At the r2SCAN level, a neutral Pt-on-Ge antisite (site 2 of 3) in MgY2Pt3Ge4 (P-4m2) (30-atom cell, from the pure elements) shows a formation energy E_f of 0.4 eV.
According to r2SCAN+rVV10+SOC, S6 Se2 Ta3 W1 (Imm2) has a DOS near EF (about ±0.4 eV) of 0.470 states/eV per atom.